Calculated properties

Formula, Symmetry, Theory, Result
ordered ZnTe0.5Se0.5, #160, Boltzmann equation in r2SCAN, "fraction of the phonon thermal conductivity carried by interband tunneling at 300 K (r2SCAN BTE) 0.66 %; κ_L anisotropy (max/min) at 300 K from the r²SCAN phonon BTE 1.05; lowest principal lattice thermal conductivity at 300 K from the phonon Boltzmann equation with r2SCAN force constants 10.92 W/m-K; mean relative spectral width of the phonon modes at 300 K from Boltzmann transport theory at the r²SCAN level 1.05 %; isotropic average of the lattice thermal conductivity tensor at 300 K (Boltzmann transport, r2SCAN meta-GGA) 11.29 W/m-K"
MoRu3, #187, "r2SCAN, quasi-harmonic to first order", α_V/3 at 300 K (r2SCAN) 7.2 ×10⁻⁶ K⁻¹; r2SCAN average linear TEC in the range 300–1000 K 7.6 ×10⁻⁶ K⁻¹; average Grüneisen parameter at 300 K (r2SCAN) 2.33; (∂P/∂T)_V at 300 K (r2SCAN) 6.64 MPa/K
BaCa2Sb2, P-3m1, r2SCAN+rVV10, shear modulus μ 19 GPa; Young's modulus E 48 GPa
Heusler ScPt2Al, -, r2SCAN, calculated density 12.00 g/cm³; energy relative to competing phases 82 meV/atom; cohesive energy of the solid 5.92 eV atom⁻¹; Fermi-level density of states 0.42 per eV per atom